DFT results

We ran r2SCAN on r2SCAN+rVV10 geometries on a Cl atom (bonded to Mo; accepting 2 H bonds from O; one of 5 alike) of intact adsorbed MoCl5 on amorphous SiO2 with 4.1 OH groups/nm² (coverage 0.69 per nm²) (remark: one small patch, and a learned potential made the glass; the surface is metastable, as it has a lower form) and found that its Bader effective charge of chlorine in the ground state is -0.50 e, its Bader charge of Cl with the core hole (hole charge included) is 0.07 e, its increase in the adsorbate's Bader electron population with the core hole (an overestimate of the charge transfer) is 0.11 and its spread of the Cl 2p3/2 initial-state shifts across like atoms (highest minus lowest) is 0.73 eV. We ran r2SCAN on r2SCAN+rVV10 geometries on a Cl atom (bonded to Si, and to Hf of the surface; one of 2 alike) of intact adsorbed SiMeCl3 on amorphous HfO2 with 6.7 OH groups/nm² (coverage 0.84 per nm²) (remark: one small patch, and a learned potential made the glass; at best metastable, as a reacted form is lower; a bond of the surface opens) and found that its Bader effective charge of chlorine in the ground state is -0.74 e, its Bader charge of Cl with the core hole (hole charge included) is 0.00 e and its increase in the adsorbate's Bader electron population with the core hole (an overestimate of the charge transfer) is 0.17.